- Li9MgIrPd7In6 in P2, (012) surface: r²SCAN+rVV10 γ<sub>surf</sub> 1.20 J/m²
- Ta<sub>2</sub>Sn<sub>3</sub>Zn<sub>2</sub>O<sub>13</sub> in P-1, (01-2) surface: r2SCAN γ<sub>surf</sub> 1.25 J/m²
- Bi<sub>14</sub>Au<sub>14</sub>Ba<sub>13</sub> in P-3, (01-11) surface: r2SCAN γ<sub>surf</sub> 0.50 J/m²
- Lu2HfSnS6 in R3, (01-12) surface: r²SCAN+rVV10 γ<sub>surf</sub> 0.66 J/m²
- PdAsO<sub>4</sub> in P2/m, (10-1) surface: r2SCAN γ<sub>surf</sub> 0.41 J/m²
- LaIr3B2 in P6/mmm, (11-22) surface: r²SCAN+rVV10 γ<sub>surf</sub> 2.00 J/m²
- OsRu<sub>2</sub>W in Cmcm, (001) surface: r2SCAN γ<sub>surf</sub> 2.71 J/m²
- MnAs<sub>2</sub> in Pnnm, (100) surface: r2SCAN γ<sub>surf</sub> 1.09 J/m²
- TaMg<sub>2</sub>La<sub>2</sub>Sr<sub>2</sub>SbO<sub>12</sub> in P1, (001) surface: r2SCAN γ<sub>surf</sub> 1.35 J/m²
- CuNi<sub>2</sub>Ti in I4/mmm, (112) surface, spin polarization neglected: r2SCAN γ<sub>surf</sub> 2.22 J/m²
- TlO<sub>2</sub>H in Pmn2<sub>1</sub>, (001) surface: r²SCAN+rVV10 (remark: may be polar) γ<sub>surf</sub> 0.90 J/m²
- NbZrC<sub>2</sub> in Fd-3m, (100) surface: r2SCAN γ<sub>surf</sub> 1.61 J/m²
- Ga<sub>2</sub>InLi<sub>3</sub>O<sub>6</sub> in C2/m, (131) surface: r²SCAN+rVV10 γ<sub>surf</sub> 1.01 J/m²
- Al<sub>2</sub>InAgAs<sub>2</sub>S<sub>2</sub> in P-4m2, (001) surface: r²SCAN+rVV10 (remark: may be polar) γ<sub>surf</sub> 1.18 J/m²
- Zr<sub>3</sub>Sc<sub>8</sub>Na<sub>3</sub>S<sub>16</sub> in R3m, (10-17) surface: PBEsol γ<sub>surf</sub> 0.64 J/m²
- WN in Pm-3m, (100) surface: r2SCAN γ<sub>surf</sub> 2.21 J/m²
- Ga<sub>4</sub>Zn<sub>6</sub>OsNi<sub>13</sub> in P1, (04-1) surface, spin polarization neglected: r2SCAN γ<sub>surf</sub> 1.70 J/m²
- V2Mo4N7 in P63mc, (0001) surface: r2SCAN γ<sub>surf</sub> 1.85 J/m²
- Ag<sub>23</sub>PbCdO<sub>32</sub>P<sub>7</sub> in P1, (-111) surface: r2SCAN (remark: may be polar) γ<sub>surf</sub> 0.49 J/m²
- Sr8Hf3Ge5O24 in Pm-3m, (110) surface: r2SCAN γ<sub>surf</sub> 1.49 J/m²
- K<sub>5</sub>C<sub>2</sub>N<sub>4</sub>Br in I4/mmm, (101) surface: r²SCAN+rVV10 (remark: may be polar) γ<sub>surf</sub> 0.56 J/m²
- Sn<sub>3</sub>Au<sub>2</sub>IrNa<sub>3</sub> in P-62m, (30-31) surface: r2SCAN γ<sub>surf</sub> 0.68 J/m²
- Sr<sub>2</sub>CuO<sub>3</sub> (distrontium cuprate) in Immm, (110) surface: r²SCAN+U γ<sub>surf</sub> 0.95 J/m²
- TaNiBe in P4/nmm, (110) surface: r2SCAN γ<sub>surf</sub> 2.40 J/m²